Computed values

Crystal; Symmetry; System; Functional; Remark; Result
amorphous SiO2 with 4.1 OH per nm²; -; "reaction O-H* + O-PCl2* → (O)2PCl* + HCl (later ligand exchange; following O-H* + PCl3 → O-PCl2* + HCl; the grafted P is bonded to one O of the surface), 1.45 nm² cell"; transition-state theory on ωB97M-V//r2SCAN+rVV10; "r2SCAN+rVV10 missed its lab check on barriers; one patch of a glass that a learned potential made"; "log10 of the rate constant of crossing the barrier in s⁻¹ (100 °C) -6.3; log10 of the rate constant of crossing the barrier in s⁻¹ (200 °C) -2.4; log10 of the rate constant of crossing the barrier in s⁻¹ (300 °C) 0.1; log10 of the rate constant of crossing the barrier in s⁻¹ (400 °C) 1.9"
Ru(cymene)(tmm) + CH3 → Ru(cyclo[C(CH(CH3)2)CHCHC(CH2)CHCH])(tmm) + CH4 (gas-phase abstraction); -; cymene: p-cymene, tmm: trimethylenemethane; PW6B95-D3(BJ)//ωB97X-D3(BJ); the same calculation in ωB97M-V missed its lab check on activation energies; activation enthalpy at 298 K (from separated reactants, doublet path) 34.5 kJ/mol
SiO2 on Si(111); -; "Si atom (bonded to 4 Si at 2.31 to 2.35 Å; 4.0 Å from the defect's centre; 4.2 Å into the Si from the interface) at a Si vacancy (charge -1; spin moment 1 μB; 0.9 Å into the Si from the interface) in a stack"; r2SCAN ΔSCF on HSE06 geometries; "atoms' shifts narrowly missed their lab check; one small model of the interface; the mean of any spin-split line; the carrier is trapped on other atoms nearby; the frozen core made Si's shifts 12% too large in test molecules; not converged with the cell's size"; core-level Si 2p binding-energy shift (relative to the mean line inside the Si without the defect) -0.55 eV
reaction Si3H8* → SiH3SiH2SiH2* + H* on Si-terminated tetragonal MoSi2(112) precovered with 3.6 (Cp) per nm²; -; supercell area of 1.65 nm²; optB88-vdW//rev-vdW-DF2; "the same calculation in rev-vdW-DF2 missed its lab check on clean surfaces' barriers; the layer rearranges into a higher form than its reference, and a lower one may exist; the search may have missed a lower arrangement of the layer; the clean surface's cell may differ in width; it binds differently on the clean surface"; energy of the transition state less that on the clean surface, both relative to the gas 0.86 eV
zinc monoxide; -; complex formed by Ga substituting for Zn and N substituting for O, charge +1, spin 1/2, about Cs symmetry, nucleus: Zn with 3 O at 1.93 to 1.94 Å and 1 N at 2.15 Å, 2.15 Å from the atom with the most spin; r2SCAN on HSE06 geometries; the isotropic part lacks core polarization; "isotropic ⁶⁷Zn hyperfine coupling a -33.8 MHz; axial ⁶⁷Zn hyperfine coupling b (A∥ = a + 2b) 8.59 MHz"
Mo/o-Hf0.5Zr0.5O2/Mo stack in short circuit ((001)-oriented Pca2_1 film, (110)-oriented metal); -; 8 cation planes thick, ordered alloy, bcc Mo strained to fit the film, abrupt single-domain model, polarization counted from cubic fluorite, with Nb in place of the metal of the electrode's first plane at its top interface, polarized away from the top interface, at the interface that the polarization points away from; r2SCAN+rVV10; not checked against measurements; "areal density of contacts from the film's Hf to the electrode's Nb 11.4 per nm²; shortest length of contacts from the film's Hf to the electrode's Nb 3.08 Å; mean length of contacts from the film's Hf to the electrode's Nb 3.40 Å"
breaking of the silicon-silicon bond in Si(OH)3-SiH(SiH3)2 (a molecular model of silicon) by HF under aqueous conditions; -; 1 M etchant, 3 more waters treated explicitly, associative channel; r2SCAN-D4/SMD//B3LYP-D4; "this method missed its lab check; in ωB97M-V/SMD it lies below a neighboring minimum, so is no barrier from that side"; Gibbs energy of the third transition state relative to the separated reactants (H transfer, 25 °C) 20.0 kJ/mol
amorphous indium-gallium oxide (1:2 In:Ga); -; "O atom (bonded to 3 In and 1 Ga; 3.11 Å from the defect) at interstitial H (charge +1; as a hydroxyl; nearest metals Ga at 2.5 Å, In at 2.6 Å, Ga at 2.6 Å, In at 2.7 Å and In at 2.9 Å)"; r2SCAN; "not checked against measurements; a learned potential made the glass; without the cell's charged background, about 0.2 eV higher per unit of positive charge; with the core hole its sign may differ"; "initial-state O 1s binding-energy shift (relative to its element's mean in the defect-free film) -0.15 eV; initial-state O 1s binding-energy shift (relative to the same atom without the defect) 0.00 eV"
the aqueous cleavage of the Hf-O bond of Hf(OH)3-OHf(OH)3 (a cluster model of HfO2) by HF2⁻ with NH4⁺; -; 3 further explicit waters, etchant at 1 mol/L, its parts already together, an alternative to the lowest path found, a path on which the metal first binds the new group; ωB97M-V/SMD//B3LYP-D4; "this method missed its lab check; the metal has fewer neighbors than in many solids, so may react far more easily than its film; the metal may hold too few waters; ωB97M-V's barriers on metals are below measured ones; forms with a further bridge, which can be much lower, were left out"; Gibbs energy barrier at 25 °C (largest rise from the reactants or any minimum reached first) 52.7 kJ/mol
W(C6H6)2/(CH3)2NNH2 process for W, W(C6H6)2(g) + 6 (CH3)2NNH2(g) → W(s) + 6 CH3NCH2(g) + 6 HCN(g) + 6 CH4(g); -; -; r2SCAN+rVV10//rev-vdW-DF2; this method missed its lab check, putting depositions too far uphill; "electronic reaction energy 2.83 eV; reaction free energy with each gas at 1 bar (200 °C) -7.14 eV; reaction free energy with each gas at 1 bar (300 °C) -8.94 eV; reaction free energy with each gas at 1 bar (400 °C) -10.75 eV"
*CH3CH2CH2 → *CH3CH2CH + *H over Rh(100); -; -; harmonic transition-state theory on r2SCAN+rVV10//rev-vdW-DF2; the same calculation in rev-vdW-DF2 missed its lab check on barriers; "log10 of the forward rate constant in s⁻¹ (200 °C) 11.3; log10 of the forward rate constant in s⁻¹ (300 °C) 11.6; log10 of the forward rate constant in s⁻¹ (400 °C) 11.9; log10 of the backward rate constant in s⁻¹ (300 °C, per site at unit coverages) 6.4"
regular O atom (as a self-trapping site) near the interface of amorphous HfO2 on amorphous InGaZn4O7; -; site in the amorphous HfO2 film, 3.6 Å off interface 2, CN = 3 (Hf); r2SCAN; "one site in one model; shallow levels aren't counted"; "stable charge with the Fermi level at the VBM of amorphous InGaZn4O7 1 e; stable charge with the Fermi level at the CBM of amorphous InGaZn4O7 0.00 e"
amorphous gallium-zinc oxide (1:1 Ga:Zn); -; "O atom (bonded to 3 Ga; 2.78 Å from the defect) at an O vacancy holding two H (charge +2; as one H on metal and a hydroxyl; the missing O was bonded to 2 Ga and 1 Zn; nearest metals Ga at 1.5 Å, Zn at 2.4 Å, Ga at 2.5 Å, Zn at 3.1 Å and Zn at 3.3 Å)"; HSE06 on r2SCAN geometries; "such values missed their lab check; a learned potential made the glass"; quadrupole coupling C_Q of ¹⁷O 6.24 MHz
substitutional Au on the Zr site in amorphous Ru50Zr50; -; site-averaged; r2SCAN; a learned potential made the glass; "Bader charge of Au -0.91 e; Bader volume of Au 21.9 Å³; magnetic moment of Au 0 μB; distance from Au to its nearest atom 2.80 Å"
elemental silicon; -; substitutional Be dopant, charge -1, spin 1/2, about Cs symmetry, nucleus: Si with 4 Si at 2.36 to 2.37 Å, 2.36 Å from the atom with the most spin, mean of 2 alike; DD-PBE0 on HSE06 geometries; probably depends on the cell's size; net spin on the atom (in its Voronoi cell) 0.019 electrons
isolated V adatom on clean Ta-terminated θ-TaN(0001); -; -; r2SCAN+rVV10; "this method missed its lab check on barriers; the slab's magnetism may be an artefact"; hopping diffusion barrier in the easiest direction 0.139 eV
interstitial H atom in the vicinity of the a-La2O3/a-SiO2 interface; -; on the a-La2O3 side, 4.0 Å from interface 1, bonds: 1 O at charge +2, 2 La at charge -1; HSE06; "one site in one model; the H stays a proton, with its electrons on the stack's own atoms; a charge may be bound only by the small cell"; "net spin moment (charge state 0) 1 μB; length of the H atom's shortest bond, to O (charge state 0) 0.986 Å; intrinsic atomic orbital (IAO) charge of the H atom (charge state 0) 0.35 e; largest Hirshfeld spin of one atom, on La (charge state 0) 0.20 μB"
formation of Al(C2H5)2* and C2H5* from Al(C2H5)3* on the Al/Co-terminated (110) facet of CoAl already carrying 17.6 Co adatoms per nm²; -; supercell area of 0.91 nm²; RPBE//rev-vdW-DF2; "may include the slab's own magnetism; an adsorbed state may be short-lived; it may split as it lands; the barrier may be far too high, as the path may not begin at the reactant's lowest pose; the barrier may be far too high, as the top wasn't joined to the reactant; the barrier may be too low, as DFT didn't follow the whole path; no saddle, as the path falls straight to the products"; energy of the proposed path's top above the adsorbed reactant 1.46 eV
RuOF3I + HI → RuOF2I2 + HF (gas-phase protonolysis); -; -; ωB97X-D3(BJ); -; "Ru-F distance (reacting bond in the first reactant) 1.83 Å; Ru-F Mayer bond order (reacting bond in the first reactant) 0.78; Hirshfeld charge on the Ru in the first reactant 0.83 e; H-I distance (reacting bond in the second reactant) 1.61 Å; H-I Mayer bond order (reacting bond in the second reactant) 0.99"
acetic acid adsorbed on AlN(10-10), with one NH2 on each top Al and one H on each top N; -; intact molecule, surface coverage 1.08 nm^-2; ωB97M-V//r2SCAN+rVV10; "not checked against measurements; at best metastable, as a reacted form is lower in r2SCAN+rVV10"; adsorption energy (negative if bound) -0.60 eV
shorted metal-ferroelectric-metal structure of Pca2_1 Hf0.5Zr0.5O2(001) with N-terminated ZrN(111) as top and bottom electrodes; -; 8 cation planes thick, ordered alloy, rock-salt ZrN strained to fit the film, abrupt single-domain model, polarization counted from cubic fluorite, at the interface that the polarization points away from; r2SCAN+rVV10; "not checked against measurements; the electrode is strained by up to 6.7%; an electrode reconstructed; the film reconstructed here"; "areal density of contacts from the film's Zr to the electrode's N 1.3 per nm²; shortest length of contacts from the film's Zr to the electrode's N 2.00 Å; mean length of contacts from the film's Zr to the electrode's N 2.00 Å; areal density of contacts from the film's O to the electrode's Zr 15.1 per nm²; shortest length of contacts from the film's O to the electrode's Zr 2.08 Å; mean length of contacts from the film's O to the electrode's Zr 2.37 Å"
aqueous Hf(OH)3-OHf(OH)3 + H2O2 reaction (Hf–O cleaved, etchant O–O bond preserved, HfO2 cluster model); -; 3 added explicit waters, c(etchant) = 1 mol/L, via initial addition of the new group to the metal; PBE0-D3(BJ)/SMD//B3LYP-D4; "this method missed its lab check; in ωB97M-V/SMD it lies below a neighboring minimum, so is no barrier from that side; includes the metal's uptake of water; the metal may hold too few waters; forms with a further bridge, which can be much lower, were left out"; "Gibbs energy of the second transition state relative to the separated reactants (H transfer, 25 °C) -79.8 kJ/mol; Gibbs energy of the third transition state relative to the separated reactants (H transfer, 25 °C) -96.0 kJ/mol"
hydroxylated α-Al2O3(1-102), with 4.1 terminal OH and 4.1 bridging OH per nm², after adsorbing 4.9 HCl per nm²; -; reaction HCl(g) → HCl(surface, split or whole), 1.22 nm² supercell; rev-vdW-DF2//r2SCAN+rVV10; "not checked against measurements; the starting surface has a lower form"; "mean reaction energy (from zero up to this coverage) -1.55 eV; mean reaction energy (from 3.3 per nm² up to this coverage) -0.93 eV"
O-deficient site (V_O) with 2 F added, close to the a-SiO2/a-InGaZnO4 interface; -; 6.3 Å from interface 2 on the amorphous InGaZnO4 side; HSE06; "one site in one model; an unsure charge correction; a lower structure may be missing; its depth differs with its charge; not checked against measurements"; "binding energy (positive if bound) relative to 2 free F atoms (Fermi level at the VBM of amorphous InGaZnO4) 3.37 eV; binding energy (positive if bound) relative to 2 free F atoms (Fermi level at mid-gap of amorphous InGaZnO4) 5.99 eV; binding energy (positive if bound) relative to 2 free F atoms (Fermi level at the CBM of amorphous InGaZnO4) 8.62 eV"
hafnium zirconate; Pc; W substituting for Hf, polar orthorhombic phase, Hf and Zr in alternate (001) planes, charge -1, spin 3/2, about C1 symmetry, nucleus: Hf with 7 O at 2.04 to 2.24 Å, 3.42 Å from the atom with the most spin; HSE06; "hardly checked against measurements for such a metal; the isotropic part lacks core polarization"; "principal ¹⁷⁷Hf hyperfine value (smallest in size) 3.95 MHz; principal ¹⁷⁷Hf hyperfine value (middle in size) 4.20 MHz; principal ¹⁷⁷Hf hyperfine value (largest in size) 4.65 MHz"
Cu monomer on Fe(100); -; -; transition-state theory on RPBE; the same calculation in r2SCAN+rVV10 missed its lab check on barriers; "rate per path of hopping in the easiest direction (25 °C) 17000 s⁻¹; rate per path of hopping in the easiest direction (100 °C) 770000 s⁻¹; rate per path of hopping in the easiest direction (250 °C) 5.8e+07 s⁻¹; rate per path of hopping in the easiest direction (400 °C) 6.4e+08 s⁻¹"
molybdenum monophosphide; P-6m2; Ga substituting for Mo; RPBE on r2SCAN geometries; not checked against measurements; solution energy (against bulk Ga and bulk Mo) 3.38 eV
amorphous Ga-Zn oxide (Ga:Zn = 2:1); -; O atom (of those within 4 Å) whose 1s level changes most at an O vacancy (charge 0); LAK ΔSCF on r2SCAN geometries; "not checked against measurements; a learned potential made the glass; some sites include a lasting rearrangement of the glass"; "core-level O 1s binding-energy shift (relative to its element's mean in the defect-free film, mean over 32 sites) -0.15 eV; core-level O 1s binding-energy shift (relative to its element's mean in the defect-free film, lowest of 32 sites) -1.37 eV; core-level O 1s binding-energy shift (relative to its element's mean in the defect-free film, highest of 32 sites) 0.86 eV; scatter (1σ) of the core-level O 1s binding-energy shift (over 32 sites) 0.54 eV; core-level O 1s binding-energy shift (relative to its element's mean in the defect-free film, mean over the 11 sites where it's bonded to 2 Ga and 1 Zn) -0.29 eV; core-level O 1s binding-energy shift (relative to its element's mean in the defect-free film, mean over the 13 sites where it's bonded to 3 Ga) 0.05 eV"
amorphous indium-zinc oxide (1:2 In:Zn); -; "O atom (bonded to 1 In and 3 Zn; 2.53 Å from the defect) at interstitial H (charge -1; as H on metal; nearest metals Zn at 1.8 Å, In at 2.0 Å, In at 2.1 Å, Zn at 2.9 Å and Zn at 2.9 Å)"; r2SCAN; "not checked against measurements; a learned potential made the glass; usually not the lowest form at this charge; includes a lasting rearrangement of the glass; without the cell's charged background, about 0.2 eV higher per unit of positive charge; with the core hole its sign may differ"; "initial-state O 1s binding-energy shift (relative to its element's mean in the defect-free film) -0.01 eV; initial-state O 1s binding-energy shift (relative to the same atom without the defect) 0.34 eV"
hafnium(IV) oxide; Pca21; complex formed by F substituting for O and N substituting for O, charge +1, spin 1/2, on the O site with 3 Hf at a mean 2.10 Å and the O site with 3 Hf at a mean 2.10 Å, about C1 symmetry, nucleus: O with 4 Hf at 2.12 to 2.24 Å, 2.79 Å from the atom with the most spin; HSE06; the electron may be partly the host's own; "principal ¹⁷O hyperfine value (smallest in size) -5.59 MHz; principal ¹⁷O hyperfine value (middle in size) -5.65 MHz; principal ¹⁷O hyperfine value (largest in size) -17.7 MHz; core-polarization part of the isotropic ¹⁷O hyperfine coupling 3.01 MHz"
amorphous 2:3:1 indium-gallium-zinc oxide; -; O atom (bonded to 2 In and 1 Ga at 1.86 to 2.14 Å) (the highest in coupling of 3 such), defect-free, melt-quenched sample 3; LAK on r2SCAN geometries; "such values missed their lab check; a learned potential made the glass"; quadrupole coupling C_Q of ¹⁷O 4.67 MHz
biaxially strained GaAs(110) (−1.5% in plane, otherwise clean); -; reaction CH3* + H* → CH4(g) (recombinative desorption) at two bonded surface atoms (Ga-CH3 and As-H), 1.31 nm² supercell; ωB97M-V//r2SCAN+rVV10; "r2SCAN+rVV10 missed its lab check on barriers; a higher saddle may lie on the way"; "activation barrier 1.78 eV; reverse barrier (from the adsorbed products) 2.12 eV"